Calculated properties

formula & space group & functional & RI (long-wavelength limit) & electronic part of the relative permittivity (εel) & index of refraction n for 589 nm light & Δn (long-wavelength limit) & birefringence at 589 nm & reciprocal dispersive power \\
\hline
Na₄SrF₆ & R3̄c & r²SCAN shifted to the HSE06 gap & 1.31 & 1.71 & 1.31 & 0.015 & 0.016 & 79 \\
ZnCoP₂O₇ & C2 & r²SCAN+U shifted to the HSE06 gap & 1.72 & 2.95 & 1.73 & 0.020 & 0.022 & 65 \\